First-principles data

With PBE0-D3(BJ)//ωB97X-D3(BJ), we obtain for the gas-phase ion-pair formation e⁻ + AlBr3(NCMe) → AlBr2(NCMe)⁺ + Br⁻ + e⁻ (NCMe: acetonitrile) (remark: not checked against measurements) a 0 K thermochemical limit for the reaction of 6.90 eV. Calculations on the gas-phase dissociative electron attachment e⁻ + GeH2(iPr) → GeH2 + iPr⁻ with PBE0-D3(BJ)//ωB97X-D3(BJ) (remark: not checked against measurements) yield a 0 K thermochemical limit for the reaction of 2.30 eV. With B2GP-PLYP-D3(BJ)//ωB97X-D3(BJ), we obtain for the gas-phase dissociative ionization e⁻ + RuO2Br2 → RuO2Br + Br⁺ + 2 e⁻ (remark: not checked against measurements) a 0 K thermochemical limit for the reaction of 13.83 eV. Calculations on gas-phase formation of the bare Cu⁺ ion via e⁻ + Cu(CO) → Cu⁺ + CO + 2e⁻ with ωB97M-V//ωB97X-D3(BJ) (remark: not checked against measurements) yield a 0 K thermochemical limit for the reaction of 8.03 eV. With r2SCAN-D4//ωB97X-D3(BJ), we obtain for the gas-phase dissociative ionization e⁻ + Lu(OH) → Lu + OH⁺ + 2 e⁻ (remark: not checked against measurements; an atom's spin-orbit lowering may be too small) a 0 K thermochemical limit for the reaction of 18.81 eV. With PBE0-D3(BJ)//ωB97X-D3(BJ), we obtain for the reaction IrH(PF3)3(g) + e⁻ → IrH(PF3)2(g) + PF3⁻(g) (remark: not checked against measurements) a 0 K thermochemical limit for the reaction of 2.47 eV. Calculations on the gas-phase dissociative electron attachment e⁻ + ZnH(tBu) → ZnH + tBu⁻ with ωB97M-V//ωB97X-D3(BJ) (remark: not checked against measurements) yield a 0 K thermochemical limit for the reaction of 2.66 eV. With PBE0-D3(BJ)//ωB97X-D3(BJ), we obtain for the gas-phase dissociative ionization e⁻ + ZnH(iPr) → Zn(iPr)⁺ + H + 2 e⁻ (remark: not checked against measurements) a 0 K thermochemical limit for the reaction of 9.83 eV. Calculations on the gas-phase dissociative ionization e⁻ + Ti(GeH3)Cl3 → TiCl3 + GeH3⁺ + 2 e⁻ with PBE0-D3(BJ)//ωB97X-D3(BJ) (remark: not checked against measurements) yield a 0 K thermochemical limit for the reaction of 9.60 eV. Calculations on the gas-phase dissociative ionization e⁻ + YMe2 → YMe⁺ + CH3 + 2 e⁻ with r2SCAN-D4//ωB97X-D3(BJ) (remark: not checked against measurements) yield a 0 K thermochemical limit for the reaction of 8.43 eV. Calculations on the gas-phase dissociative ionization e⁻ + HfMe(OMe) → Hf(OMe) + CH3⁺ + 2 e⁻ with B2GP-PLYP-D3(BJ)//ωB97X-D3(BJ) (remark: not checked against measurements) yield a 0 K thermochemical limit for the reaction of 12.69 eV. With PBE0-D3(BJ)//ωB97X-D3(BJ), we obtain for the gas-phase dissociative ionization e⁻ + BMeF → BMe⁺ + F + 2 e⁻ (remark: not checked against measurements) a 0 K thermochemical limit for the reaction of 14.68 eV. Calculations on the gas-phase ion-pair formation e⁻ + SiF2(OMe) → SiF(OMe)⁺ + F⁻ + e⁻ with B2GP-PLYP-D3(BJ)//ωB97X-D3(BJ) (remark: not checked against measurements) yield a 0 K thermochemical limit for the reaction of 10.54 eV. Calculations on O⁺ fragment ion production via e⁻ + MnOCl2 → MnCl2 + O⁺ + 2e⁻ in the gas phase with r2SCAN-D4//ωB97X-D3(BJ) (remark: not checked against measurements; the double hybrid and the other functionals disagree) yield a 0 K thermochemical limit for the reaction of 16.98 eV. Calculations on the gas-phase dissociative electron attachment e⁻ + ZrCl3(dmp) → ZrCl2(dmp) + Cl⁻ (dmp: 3-dimethylaminopropyl) with PBE0-D3(BJ)//ωB97X-D3(BJ) (remark: not checked against measurements) yield a 0 K thermochemical limit for the reaction of 1.32 eV. Calculations on the gas-phase dissociative ionization e⁻ + SbH2(OMe) → SbH2 + OCH3⁺ (rearranged) + 2 e⁻ with PBE0-D3(BJ)//ωB97X-D3(BJ) (remark: not checked against measurements) yield a 0 K thermochemical limit for the reaction of 9.91 eV. Calculations on the gas-phase dissociative ionization e⁻ + SnCl2(NMe2)2 → SnCl(NMe2)2⁺ + Cl + 2 e⁻ with ωB97M-V//ωB97X-D3(BJ) (remark: not checked against measurements; a ground state's spin is unsure) yield a 0 K thermochemical limit for the reaction of 10.67 eV. Calculations on the gas-phase ion-pair formation e⁻ + Zn(SiCl3)Cl → Zn(SiCl3)⁺ + Cl⁻ + e⁻ with B2GP-PLYP-D3(BJ)//ωB97X-D3(BJ) (remark: not checked against measurements) yield a 0 K thermochemical limit for the reaction of 8.12 eV. Calculations on the gas-phase dissociative electron attachment e⁻ + Hmmp → (CH3)2COH⁻ + CH2OMe (parent molecule: 1-methoxy-2-methyl-2-propanol) with CCSD(T)//ωB97X-D3(BJ) (remark: not checked against measurements) yield a 0 K thermochemical limit for the reaction of 3.60 eV. With r2SCAN-D4//ωB97X-D3(BJ), we obtain for the dipolar dissociation (DD) channel e⁻ + HfHCl2 → Cl⁻ + [HfHCl]⁺ + e⁻ (gas phase) (remark: not checked against measurements) a 0 K thermochemical limit for the reaction of 9.09 eV. Calculations on the gas-phase dissociative electron attachment e⁻ + Zr(NH2)(NMe2) → Zr(NMe2)⁻ + NH2 with B2GP-PLYP-D3(BJ)//ωB97X-D3(BJ) (remark: not checked against measurements; a ground state's spin is unsure; spin-contaminated) yield a 0 K thermochemical limit for the reaction of 3.92 eV. Calculations on the EI fragmentation BH3(AsH3) + e⁻ → [AsH3]⁺ + BH3 + 2e⁻ (gas phase) with ωB97M-V//ωB97X-D3(BJ) (remark: not checked against measurements) yield a 0 K thermochemical limit for the reaction of 10.32 eV. With r2SCAN-D4//ωB97X-D3(BJ), we obtain for the reaction ZrCl(NH2)(g) + e⁻ → ZrCl(g) + NH2⁻(g) (remark: not checked against measurements; a ground state's spin is unsure) a 0 K thermochemical limit for the reaction of 3.74 eV. Calculations on the reaction AsOI2(g) + e⁻ → AsI2(g) + O⁻(g) with B2GP-PLYP-D3(BJ)//ωB97X-D3(BJ) (remark: not checked against measurements) yield a 0 K thermochemical limit for the reaction of 1.98 eV. Calculations on dissociative attachment of an electron to an isolated Zn(SH) molecule yielding SH⁻ and atomic Zn with B2GP-PLYP-D3(BJ)//ωB97X-D3(BJ) (remark: not checked against measurements) yield a 0 K thermochemical limit for the reaction of -0.98 eV. Calculations on the gas-phase dissociative ionization e⁻ + BMe(NMe2) → B(NMe2) + CH3⁺ + 2 e⁻ with B2GP-PLYP-D3(BJ)//ωB97X-D3(BJ) (remark: not checked against measurements) yield a 0 K thermochemical limit for the reaction of 12.69 eV. With r2SCAN-D4//ωB97X-D3(BJ), we obtain for O⁺ fragment ion production via e⁻ + SeOCl → SeCl + O⁺ + 2e⁻ in the gas phase (remark: not checked against measurements) a 0 K thermochemical limit for the reaction of 17.90 eV. Calculations on the gas-phase dissociative ionization e⁻ + InBr3(OMe2) → InBr2(OMe2)⁺ + Br + 2 e⁻ with B2GP-PLYP-D3(BJ)//ωB97X-D3(BJ) (remark: not checked against measurements) yield a 0 K thermochemical limit for the reaction of 10.15 eV. Calculations on the dipolar dissociation (DD) channel e⁻ + BaF2 → F⁻ + [BaF]⁺ + e⁻ (gas phase) with ωB97M-V//ωB97X-D3(BJ) (remark: not checked against measurements) yield a 0 K thermochemical limit for the reaction of 7.42 eV. Calculations on the gas-phase dissociative ionization e⁻ + IrOCl3 → IrCl3⁺ + O + 2 e⁻ with B2GP-PLYP-D3(BJ)//ωB97X-D3(BJ) (remark: not checked against measurements; a ground state's spin is unsure) yield a 0 K thermochemical limit for the reaction of 13.50 eV. Calculations on e + AlH(SH) → SH + AlH+ + 2e (dissociative ionization, gas phase) with r2SCAN-D4//ωB97X-D3(BJ) (remark: not checked against measurements) yield a 0 K thermochemical limit for the reaction of 10.94 eV. With PBE0-D3(BJ)//ωB97X-D3(BJ), we obtain for dissociative electron attachment to gas-phase CaBr2 yielding CaBr⁻ + Br (remark: not checked against measurements) a 0 K thermochemical limit for the reaction of 3.09 eV.